An O atom (neighbours Zn at 1.90 Å (which has 3 O), In at 2.11 Å (5 O), In at 2.14 Å (6 O), In at 2.46 Å (6 O); 2.28 Å from the defect) at an O vacancy (charge +2; the missing O was bonded to 2 In and 1 Zn; nearest metals In at 2.3 Å, Zn at 2.4 Å, In at 2.6 Å, Zn at 2.9 Å and In at 3.1 Å) in amorphous oxide with a metal composition of In:Ga:Zn = 4:1:1 (1 eV broadening, energy scale calibrated to ZnO's measured peak) was studied in r²SCAN with a full core hole (remark: not checked against measurements; a learned potential made the glass), where its peak cross-section of the O K-edge absorption (1st of 3 peaks) equals 0.91 Mb, its peak cross-section of the O K-edge absorption (2nd of 3 peaks) equals 0.88 Mb and its peak cross-section of the O K-edge absorption (3rd of 3 peaks) equals 0.37 Mb.
Within r2SCAN meta-GGA, Zn interstitial in amorphous SiBCN with an H content of 8% (Fermi level at mid-gap) (remark: not checked against measurements; the glass is a bond-switching model; no lower charge was tried; the guest binds to a flaw of the glass in some cells) is found to have a most stable charge state of 0.00 e.
the oxidation of the Si–Ge bond in the SiGe cluster model SiH(GeH3)2-GeH3 by ClO⁻ in water (3 further explicit waters, etchant at 1 mol/L, multistep oxidation) was studied in ωB97M-V/SMD//B3LYP-D4 (remark: this method missed its lab check; only the oxidant's O transfer was searched, and its Cl transfer may be much faster; ωB97M-V's barriers for Ge and SiGe are far above those from measured etch rates), where its gas-phase electronic part of the Gibbs energy barrier at 25 °C equals -69.5 kJ/mol, its continuum solvation part of the Gibbs energy barrier at 25 °C equals 69.6 kJ/mol, its zero-point part of the Gibbs energy barrier at 25 °C equals 6.5 kJ/mol, its thermal enthalpy part of the Gibbs energy barrier at 25 °C equals -0.5 kJ/mol and its entropic (-TΔS) part of the Gibbs energy barrier at 25 °C equals 59.4 kJ/mol.
Within harmonic transition-state theory on RPBE//rev-vdW-DF2, *CHCCCHCHO + *O → *CHCCCHCO + *OH on Ir(100) is found to have a log10 of the forward rate constant in s⁻¹ (200 °C, per site at unit coverages) of 1.4, a log10 of the forward rate constant in s⁻¹ (300 °C, per site at unit coverages) of 3.5 and a log10 of the forward rate constant in s⁻¹ (400 °C, per site at unit coverages) of 4.9.
A Ga atom (with a share of the trapped electrons; neighbours O at 1.93, 1.97, 2.04 and 2.25 Å; nearest metal Ga at 2.38 Å; 4.48 Å from the defect) at interstitial H (charge -1; as a hydroxyl; nearest metals Ga at 2.1 Å, Ga at 2.3 Å, In at 2.4 Å, Zn at 2.7 Å and Zn at 3.2 Å) in amorphous In-Ga-Zn oxide (In:Ga:Zn = 2:3:1) was studied in HSE06 ΔSCF on r²SCAN geometries (remark: not checked against measurements; a learned potential made the glass; the structure isn't a minimum in HSE06; metals trap two of the electrons, and in HSE06 such forms are almost never as stable as charge +1; without the cell's charged background, about 0.2 eV higher per unit of positive charge), where its core-level Ga 2p binding-energy shift (relative to its element's mean in the defect-free film) equals -0.61 eV.
Within harmonic transition-state theory on rev-vdW-DF2, AlCl3* → AlCl2* + Cl* on Mo(110) (remark: this method missed its lab check on barriers; it probably has a faster way to split; no saddle, as the path falls straight to the products; further bonds break past the saddle) is found to have a log10 of the forward rate constant in s⁻¹ (200 °C) of 11.2, a log10 of the forward rate constant in s⁻¹ (300 °C) of 11.4, a log10 of the forward rate constant in s⁻¹ (400 °C) of 11.4, a log10 of the backward rate constant in s⁻¹ (300 °C, per site at unit coverages) of 7.5 and a log10 of the reaction probability per collision from the gas (300 °C) of 0.0.
Within HSE06 hybrid DFT, P on Se's site in Ge4SeS3 (P-1) (an ordered alloy) (remark: not checked against measurements) is found to have a highest stable charge of 0.00 e and a lowest stable charge of -1 e.
aqueous [WO2(H2PO4)2(OH)(H2O)]⁻ (distorted octahedral, singlet, ligand bound by 2 phosphoryl O, protonated at phosphoryl O ×4; ligand, in any protonation state: phosphate) was studied in ωB97M-V/SMD//B3LYP-D4 with no outer waters, where its lowest Wiberg bond order from W to the ligand's phosphoryl O equals 0.36, its highest Wiberg bond order from W to the ligand's phosphoryl O equals 0.51, its lowest Wiberg bond order from W to oxo equals 1.67, its highest Wiberg bond order from W to oxo equals 1.68, its Wiberg bond order from W to hydroxide equals 0.79 and its Wiberg bond order from W to water equals 0.17.
the ligand-exchange pathway from WHCl4 + SiH4 to WH2Cl3 + SiH3Cl in the gas phase was studied in r²SCAN-D4//ωB97X-D3(BJ) (ωB97X-V for some structures) (remark: not checked against measurements; strong spin-orbit coupling is left out), where its activation enthalpy at 298 K (from separated reactants, doublet path) equals 40.4 kJ/mol.
The nearest metal to an H on metal at interstitial H (charge -1) in amorphous Ga-Zn oxide (Ga:Zn = 5:1) was studied in HSE06 on r²SCAN geometries (remark: such values missed their lab check; a learned potential made the glass; some sites include a lasting rearrangement of the glass; most sites probably have a lower form), where its size of the quadrupole coupling C_Q of ⁶⁷Zn (mean over 6 sites where that is Zn) equals 18.0 MHz, its size of the quadrupole coupling C_Q of ⁶⁷Zn (lowest of 6 sites where that is Zn) equals 9.4 MHz, its size of the quadrupole coupling C_Q of ⁶⁷Zn (highest of 6 sites where that is Zn) equals 25.6 MHz, its scatter (1σ) of the size of the quadrupole coupling C_Q of ⁶⁷Zn (over 6 sites where that is Zn) equals 5.5 MHz, its size of the quadrupole coupling C_Q of ⁷¹Ga (mean over 26 sites where that is Ga) equals 22.8 MHz and its size of the quadrupole coupling C_Q of ⁷¹Ga (lowest of 26 sites where that is Ga) equals 5.2 MHz.
Within DD-RSH-CAM, substitutional Rh on the Al site in cubic AlP (remark: less sure for a partly filled d or f shell; a charge may not be stable) is found to have a transition level above valence band (+2/+1) of 0.13 eV and a transition level below conduction band (+2/+1) of 2.36 eV.
Within LAK on r²SCAN geometries, a Ga atom (bonded to 4 O; to 5 O without the defect; 3.48 Å from the defect) at an O vacancy holding two H (charge +2; as one H on metal and a hydroxyl; the missing O was bonded to 2 Ga and 2 Zn; nearest metals Ga at 1.7 Å, Ga at 2.3 Å, Zn at 2.4 Å, Zn at 2.5 Å and Ga at 3.5 Å) in amorphous oxide of Ga and Zn in the atomic ratio 2:1 (remark: such values missed their lab check; a learned potential made the glass) is found to have a quadrupole coupling C_Q of ⁷¹Ga of 19.4 MHz.
One impact of a neutral 25 eV Ar atom on silanol-bearing (4.9 single SiOH per nm²) α-cristobalite SiO2(101) given 2.5 HCl per nm² (incident along the normal, on a line that passes 1.64 Å from O 0.3 Å below the top and 1.97 Å from H at the top, slab at 0 K, depths below the host's highest atom, negative above it) was studied in r²SCAN molecular dynamics (remark: the total energy wasn't well conserved; one trajectory, not a mean), where its kinetic energy of the slab (at 427.7 fs) equals 4.73 eV, its kinetic energy of the slab (at 468.2 fs) equals 4.19 eV and its kinetic energy of the slab (at 549.2 fs) equals 3.28 eV.
Interstitial Pt in α-TeO2 (P41212) was studied in r2SCAN meta-GGA (remark: this charge state isn't settled), where its distance from the Pt atom to its nearest neighbour, O (charge +4) equals 1.96 Å, its distance from the Pt atom to its nearest neighbour, O (charge +2) equals 1.99 Å, its distance from the Pt atom to its nearest neighbour, O (charge 0) equals 1.99 Å, its distance from the Pt atom to its nearest neighbour, O (charge -2) equals 2.06 Å and its distance from the Pt atom to its nearest neighbour, O (charge -3) equals 2.07 Å.
Within HISS, an O vacancy near the interface of Al2O3 on Si(001) (5.3 Å into the amorphous Al2O3 from interface 2, the lower (001) face of Si against Al2O3, at a site bonded to 3 Al) (remark: one site in one model; includes a wider rearrangement of the stack; not converged with the cell's size; a lower structure may be missing; the same calculation in HSE06 missed its lab check) is found to have an effective correlation energy U (charge +1) of -0.80 eV.
Within HSE06 on r²SCAN geometries, a Zn atom (with a share of the trapped electrons; neighbours O at 2.08, 2.11 and 2.17 Å; nearest metal Zn at 2.60 Å; 1.56 Å from the defect) at an O vacancy (charge 0; the missing O was bonded to 4 Zn; nearest metals Zn at 1.6 Å, Zn at 1.6 Å, Zn at 1.7 Å, Zn at 2.1 Å and Ga at 3.5 Å) in amorphous oxide with a metal composition of In:Ga:Zn = 5:1:6 (remark: such values missed their lab check; a learned potential made the glass) is found to have a quadrupole coupling C_Q of ⁶⁷Zn of 14.7 MHz and a field-gradient asymmetry η of 0.53.